Calculated properties

* Ti₃AuC (space group Pm3̄m, No. 221): GGA-PBEsol ν (Hill average) 0.236, polycrystalline P-wave velocity 6.479 km s⁻¹, polycrystalline transverse sound velocity 3.807 km s⁻¹, Debye temperature from elastic constants 519.2 K
* BaAl₂SnO₆ (space group R3, No. 146): GGA-PBEsol calculated E_g (direct) 1.727 eV